Q: What does DFT-PBEsol give for a Na_Ca center in In2CaGe2 (P-3m1) (sublattice concentration 1/6)?
A: The density of states within about 0.4 eV of the Fermi level is 0.172 states/eV per atom.

Task: estimate the r²SCAN+rVV10 result for the (101) surface of Rb2NiBr4Cl2 (I4/mmm) (17.3 Å film).
Answer: surface energy 0.19 J/m2